First-principles data

Ca1 Se2 Te1 [No. 99] by DFT (PBEsol) (remark: without LO-TO splitting) => maximum zone-center phonon frequency (no LO-TO splitting) 147 cm⁻¹
Co1 Pt2 Sc3 [No. 123] by TPSS => net magnetization 0.1 μB per atom
Ag1 Cu1 In2 S4 [No. 40] by HSEsol (remark: doubtful: it includes the strain energy of another functional's geometry) => energy relative to the ordered I-42m structure 38.12 meV per atom
RbCeTe2 [R-3m] by M05-2X => calculated E_gap 4.3 eV
Ga1 In3 P2 Sb2 [No. 6] by rev-vdW-DF2 => mean atomic volume 29 Å^3/atom
Sb2AsTe [C2/m], P2/m order with 50% unlike pairs by DFT (PBEsol) (remark: doubtful: a label or description may not fit the structure that was computed) => mean density of states in a window of roughly ±0.4 eV centred on EF 0.576 states/eV per atom, energy relative to the ordered R-3m structure 0.734 meV per atom
Ge1 Sb4 Se7 [No. 164] by rev-vdW-DF2 (remark: without LO-TO splitting) => maximum zone-center phonon frequency (no LO-TO splitting) 203 cm⁻¹
Ba1 Ge2 Mn2 [No. 139] by DFT-LDA => mean atomic volume 19 Å^3/atom
Ta5 Te2 [No. 139] by OFR2 => mean density of states in a window of roughly ±0.2 eV centred on EF 0.701 states/eV per atom
MnIr2Si [Fm-3m] by DFT (PBEsol) (remark: without LO-TO splitting) => maximum zone-center phonon frequency (no LO-TO splitting) 280 cm⁻¹
As1 La1 Pt1 [No. 109] by BEEF-vdW => mean density of states in a window of roughly ±0.2 eV centred on EF 0.499 states/eV per atom, polycrystalline shear modulus in the Voigt-Reuss-Hill approximation 35.30 GPa, Young's modulus (Voigt–Reuss–Hill average) 94.69 GPa, C11 143.3 GPa, C12 71.51 GPa, C13 72.91 GPa
C₆H₁₁AuCl₂S₃ [No. 19], uniaxial [001] strain of +2%, laterally clamped by HSE06+D3 => average nearest-neighbour interatomic distance 1.336 Å, shortest H nearest-neighbour distance 1.089 Å, maximum first-shell H–neighbour separation r_max 1.095 Å
Co2 Ge1 Pt2 Si3 [No. 6], applied [001]–[010] shear of +3.6% by DFT (PBEsol) => calculated E_gap 0.0 eV
C2 Ca1 O6 Sn1 [No. 148] by SCAN => ΔHf -1.9 eV/atom
Li1 Ni1 Y1 [No. 51] by MACE-MPA-0 (machine-learned potential) (remark: doubtful: it relaxed to a cell whose proportions differ from the given one's by over 8%) => ΔHf -0.2 eV/atom
Hf8Ni4As3P [Cm] by DFT-LDA => mean density of states in a window of roughly ±0.4 eV centred on EF 0.676 states/eV per atom
S1 Te5 Zr4 [No. 12] by BEEF-vdW (remark: doubtful) => mean density of states in a window of roughly ±0.2 eV centred on EF 0.371 states/eV per atom
VMo2TaSe8 [P3m1] by HSE06 hybrid DFT => largest local magnetic moment (spin contribution) 1.332 μ_B
δ-AuSn [P63/mmc], -2% biaxial strain in the (0001) plane by r2SCAN meta-GGA (remark: doubtful) => energy relative to the unstrained structure 9.533 meV per atom
Ce1 Mg1 P2 Ru2 [No. 164] by PET-OMat-S (machine-learned potential) (remark: without LO-TO splitting) => maximum zone-center phonon frequency (no LO-TO splitting) 385 cm⁻¹
N6 S1 Sb4 [No. 58] by DFT (PBEsol) => conduction-band effective mass 0.30 m_e
Ba4PTe2Br [I4/mmm] by DFT (PBEsol) => mean atomic volume 39 Å^3/atom
GeF₄ (tetrafluorogermane) [No. 217], under 2 GPa by DFT-LDA => calculated E_gap 4.6 eV
Mo3 S2 Se2 Te2 [No. 8], under 4.5 GPa by r2SCAN+rVV10 => maximum first-shell S–neighbour separation r_max 2.413 Å, volume change -7.811 %